{"compound": "rhombohedral Pt4Cd", "space_group": "R-3m", "method": "DFT-PBEsol", "enthalpy of formation [eV atom⁻¹]": -0.06}